First-principles data

| compound | system | method | remark | result |
|---|---|---|---|---|
| alpha-cristobalite SiO$_{2}$ (101) surface carrying 4.9 × 10¹⁴ single silanols/cm² | band of the antisymmetric Si-O stretch of O bonded to two Si (one mode per cell) at the reacting site before the step O-SiMe3* + AlMe2(OiPr) → O-AlMe(OiPr)* + SiMe4 (earlier: SiMe3(NMe2) binds at O-H and loses NMe2 as HNMe2), in-plane cell area of 1.6 nm² | r2SCAN+rVV10 | - | mean bond length ⟨r⟩ of the stretching bonds 1.626 angstrom; longitudinal Cartesian force constant between the bonded atoms 25.6 eV/Å² |
| a free-standing (110) film of 8 cation layers cut from polar orthorhombic (Pca21) HfO2 | polar axis c, with 1 × (O added as a peroxide) on each face per 36 Å² cell | r2SCAN+rVV10 | not checked against measurements; the k-mesh can miss a band edge | electron affinity measured from the bulk E$_{C}$ to the mean of the two surface vacuum levels 2.42 eV |